Computed values

Compound & Space group & Functional & Remark & Result \\
\hline
Sm6TcO12 & R-3 & HSE & 4f levels left out & computed minimum direct band gap 1.62 eV \\
AuCsH3K & P63/mmc & HSE & - & computed minimum direct band gap 3.50 eV; bandgap calculated with spin–orbit coupling (SOC) 3.16 eV; computed SOC-corrected minimum direct gap 3.42 eV \\